At the r2SCAN on PBEsol geometries level, Ni48Al12C40 (amorphous) (from a melt-quench simulation) (remark: some light atoms bonded to each other; not fully relaxed; a learned potential made the glass) shows an estimated proportion of the projected density of states (PDOS) at E_F due to Ni of 84 %, an estimated proportion of the projected density of states (PDOS) at E_F due to Al of 2 % and an estimated proportion of the projected density of states (PDOS) at E_F due to C of 14 %.
At the r2SCAN on PBEsol geometries level, a random distribution of F on the Co sublattice of CoSi2 (space group Fm-3m) (c = 12.1/100 per lattice site, or 36% relative to Co sites only) (remark: the lattice partly rebuilt itself on relaxing; a cell changed shape, which a film might not allow) shows an approx. Co share of PDOS(E_F) of 60 %, an approx. Si share of PDOS(E_F) of 37 % and an approx. F share of PDOS(E_F) of 3 %.